{"formula": "non-crystalline Te49As27S18Si6", "xc": "r2SCAN+rVV10", "remark": "a learned potential made the glass; its conductivities tend to be high", "amorphous limit of thermal conductivity (Cahill–Pohl) at 300 K [W/m·K]": 0.26, "Cahill-Pohl lower limit to the thermal conductivity at high T [W/m·K]": 0.27, "longitudinal sound velocity v_l [km s⁻¹]": 2.30, "transverse sound velocity v_t [km s⁻¹]": 1.25}
{"formula": "non-crystalline SiO2-Na2O-Al2O3 (molar ratio 83:11.1:5.8)", "xc": "r2SCAN+rVV10", "remark": "a learned potential made the glass; the cells have voids", "amorphous limit of thermal conductivity (Cahill–Pohl) at 300 K [W/m·K]": 0.96, "Cahill-Pohl lower limit to the thermal conductivity at high T [W/m·K]": 1.1, "longitudinal sound velocity v_l [km s⁻¹]": 5.28, "transverse sound velocity v_t [km s⁻¹]": 3.21}
{"formula": "non-crystalline SiO2-Al2O3-B2O3 (molar ratio 77.3:16.6:6.1)", "xc": "r2SCAN+rVV10", "remark": "a learned potential made the glass", "amorphous limit of thermal conductivity (Cahill–Pohl) at 300 K [W/m·K]": 1.1, "Cahill-Pohl lower limit to the thermal conductivity at high T [W/m·K]": 1.3, "longitudinal sound velocity v_l [km s⁻¹]": 6.06, "transverse sound velocity v_t [km s⁻¹]": 3.56}
{"formula": "non-crystalline In2O3-SiO2-SnO2 (molar ratio 72.4:17.2:10.3)", "xc": "r2SCAN+rVV10", "remark": "a learned potential made the glass", "amorphous limit of thermal conductivity (Cahill–Pohl) at 300 K [W/m·K]": 0.91, "Cahill-Pohl lower limit to the thermal conductivity at high T [W/m·K]": 1.0, "longitudinal sound velocity v_l [km s⁻¹]": 5.03, "transverse sound velocity v_t [km s⁻¹]": 2.53}